First-principles data

In_i in amorphous Ru50Zr50, initial guess: largest voids, structure relaxed, mean across sites; RPBE on r²SCAN geometries (remark: the same calculation in r2SCAN missed its lab check; a learned potential made the glass; a lower path may be missing; some hops end in hardly any well; single hops understate the barrier to diffusion); minimum single-hop barrier: 1.56 eV
Zr_i in amorphous TaC, initial guess: largest voids, structure relaxed, mean across sites; PBEsol on r²SCAN geometries (remark: the same calculation in r2SCAN missed its lab check; a learned potential made the glass; the glass settled further at some sites; single hops understate the barrier to diffusion); minimum single-hop barrier: 2.58 eV
an extra Pd atom in amorphous Ru80P20, relaxed from the largest voids, mean over sites; PBEsol on r²SCAN geometries (remark: the same calculation in r2SCAN missed its lab check; a learned potential made the glass; some hops don't start from their lowest state; single hops understate the barrier to diffusion); minimum single-hop barrier: 1.22 eV
Na_i in amorphous WSi2, initial guess: largest voids, structure relaxed, mean across sites; PBEsol on r²SCAN geometries (remark: the same calculation in r2SCAN missed its lab check; a learned potential made the glass; some hops end in hardly any well; other atoms move most in some hops; single hops understate the barrier to diffusion); minimum single-hop barrier: 1.87 eV; insertion energy at the transition state of the easiest hop, with respect to bulk Na: 2.82 eV
B_i in amorphous Ti42Si8N50, initial guess: largest voids, structure relaxed, mean across sites; PBEsol on r²SCAN geometries (remark: the same calculation in r2SCAN missed its lab check; a learned potential made the glass; other atoms move most in some hops; some hops don't start from their lowest state; single hops understate the barrier to diffusion); minimum single-hop barrier: 1.31 eV; insertion energy at the transition state of the easiest hop, with respect to bulk B: 1.31 eV
Zr_i in amorphous Ni60Nb40, initial guess: largest voids, structure relaxed, mean across sites; PBEsol on r²SCAN geometries (remark: the same calculation in r2SCAN missed its lab check; a learned potential made the glass; other atoms move most in some hops; single hops understate the barrier to diffusion); minimum single-hop barrier: 1.56 eV
an extra Nb atom in amorphous Hf41Si11N48, relaxed from the largest voids, mean over sites; DFT-r2SCAN (remark: this method missed its lab check; a learned potential made the glass; single hops understate the barrier to diffusion); minimum single-hop barrier: 1.48 eV; insertion energy at the transition state of the easiest hop, with respect to bulk Nb: 2.32 eV
an extra Mg atom in amorphous W50Si20N30, relaxed from the largest voids, mean over sites; PBEsol on r²SCAN geometries (remark: the same calculation in r2SCAN missed its lab check; a learned potential made the glass; the glass settled further at some sites; other atoms move most in some hops; some hops don't start from their lowest state; single hops understate the barrier to diffusion); minimum single-hop barrier: 1.99 eV; insertion energy at the transition state of the easiest hop, with respect to bulk Mg: 1.72 eV
an extra Ga atom in amorphous W36Si14N50, relaxed from the largest voids, mean over sites; PBEsol on r²SCAN geometries (remark: the same calculation in r2SCAN missed its lab check; a learned potential made the glass; the glass settled further at some sites; single hops understate the barrier to diffusion); minimum single-hop barrier: 0.95 eV; insertion energy at the transition state of the easiest hop, with respect to bulk Ga: 1.37 eV
Ga_i in amorphous Hf41Si11N48, initial guess: largest voids, structure relaxed, mean across sites; RPBE on r²SCAN geometries (remark: the same calculation in r2SCAN missed its lab check; a learned potential made the glass; single hops understate the barrier to diffusion); minimum single-hop barrier: 0.92 eV; insertion energy at the transition state of the easiest hop, with respect to bulk Ga: 2.02 eV
an extra V atom in amorphous Ta40W35Si25, relaxed from the largest voids, mean over sites; DFT-r2SCAN (remark: this method missed its lab check; a learned potential made the glass; other atoms move most in some hops; the glass settled further at some sites; single hops understate the barrier to diffusion); minimum single-hop barrier: 1.30 eV; insertion energy at the transition state of the easiest hop, with respect to bulk V: 1.83 eV
Be_i in amorphous ZrB2, initial guess: largest voids, structure relaxed, mean across sites; DFT-r2SCAN (remark: this method missed its lab check; a learned potential made the glass; single hops understate the barrier to diffusion); minimum single-hop barrier: 1.50 eV; insertion energy at the transition state of the easiest hop, with respect to bulk Be: 1.23 eV
Sb_i in amorphous Ir45Ta55, initial guess: largest voids, structure relaxed, mean across sites; RPBE on r²SCAN geometries (remark: the same calculation in r2SCAN missed its lab check; a learned potential made the glass; single hops understate the barrier to diffusion); minimum single-hop barrier: 1.52 eV
Ge_i in amorphous Ta40W35Si25, initial guess: largest voids, structure relaxed, mean across sites; PBEsol on r²SCAN geometries (remark: the same calculation in r2SCAN missed its lab check; a learned potential made the glass; the glass settled further at some sites; single hops understate the barrier to diffusion); minimum single-hop barrier: 1.41 eV
Sn_i in amorphous Ru46W28N26, initial guess: largest voids, structure relaxed, mean across sites; RPBE on r²SCAN geometries (remark: the same calculation in r2SCAN missed its lab check; a learned potential made the glass; other atoms move most in some hops; some hops don't start from their lowest state; some hops end in hardly any well; single hops understate the barrier to diffusion); minimum single-hop barrier: 1.52 eV; insertion energy at the transition state of the easiest hop, with respect to bulk Sn: 2.21 eV
Be_i in amorphous Ta50N32O18, initial guess: largest voids, structure relaxed, mean across sites; RPBE on r²SCAN geometries (remark: the same calculation in r2SCAN missed its lab check; a learned potential made the glass; single hops understate the barrier to diffusion); minimum single-hop barrier: 1.09 eV; insertion energy at the transition state of the easiest hop, with respect to bulk Be: 0.53 eV
Si_i in amorphous W39Si23N38, initial guess: largest voids, structure relaxed, mean across sites; RPBE on r²SCAN geometries (remark: the same calculation in r2SCAN missed its lab check; a learned potential made the glass; the glass settled further at some sites; single hops understate the barrier to diffusion); minimum single-hop barrier: 1.36 eV; insertion energy at the transition state of the easiest hop, with respect to bulk Si: 1.29 eV
Re_i in amorphous W50Si20N30, initial guess: largest voids, structure relaxed, mean across sites; DFT-r2SCAN (remark: this method missed its lab check; a learned potential made the glass; a lower path may be missing; single hops understate the barrier to diffusion); minimum single-hop barrier: 1.71 eV
an extra Ag atom in amorphous Ru50Zr50, relaxed from the largest voids, mean over sites; RPBE on r²SCAN geometries (remark: the same calculation in r2SCAN missed its lab check; a learned potential made the glass; single hops understate the barrier to diffusion); minimum single-hop barrier: 1.03 eV
Si_i in amorphous Hf41Si11N48, initial guess: largest voids, structure relaxed, mean across sites; RPBE on r²SCAN geometries (remark: the same calculation in r2SCAN missed its lab check; a learned potential made the glass; other atoms move most in some hops; single hops understate the barrier to diffusion); minimum single-hop barrier: 0.84 eV; insertion energy at the transition state of the easiest hop, with respect to bulk Si: 1.78 eV
an extra Zn atom in amorphous Ta4N, relaxed from the largest voids, mean over sites; DFT-r2SCAN (remark: this method missed its lab check; a learned potential made the glass; single hops understate the barrier to diffusion); minimum single-hop barrier: 2.44 eV; insertion energy at the transition state of the easiest hop, with respect to bulk Zn: 2.25 eV
Zr_i in amorphous Ru46W28N26, initial guess: largest voids, structure relaxed, mean across sites; DFT-r2SCAN (remark: this method missed its lab check; a learned potential made the glass; other atoms move most in some hops; single hops understate the barrier to diffusion); minimum single-hop barrier: 1.52 eV; insertion energy at the transition state of the easiest hop, with respect to bulk Zr: -0.73 eV
an extra Hf atom in amorphous Ta40W35Si25, relaxed from the largest voids, mean over sites; DFT-r2SCAN (remark: this method missed its lab check; a learned potential made the glass; some hops don't start from their lowest state; single hops understate the barrier to diffusion); minimum single-hop barrier: 1.64 eV; insertion energy at the transition state of the easiest hop, with respect to bulk Hf: 3.27 eV
B_i in amorphous Ni50Zr50, initial guess: largest voids, structure relaxed, mean across sites; PBEsol on r²SCAN geometries (remark: the same calculation in r2SCAN missed its lab check; a learned potential made the glass; single hops understate the barrier to diffusion); minimum single-hop barrier: 0.86 eV